SnSi4Ge3C2 [Imm2] | PET-OMAD-S (machine-learned potential) | bulk modulus: 103 GPa